Simulation summary

[rev-vdW-DF2] Ni in place of one Al atom in the top plane of the Al-terminated γ-TiAl(110) surface, indices of the four-atom cell: height of Ni above the clean surface's top atoms = -0.33 Å, displacement of Ni from the lattice site = 0.33 Å, distance from Ni to the nearest Al = 2.43 Å, distance from Ni to the nearest Ti = 2.63 Å, Bader charge of Ni = -1.21 e, largest displacement of a host atom = 0.11 Å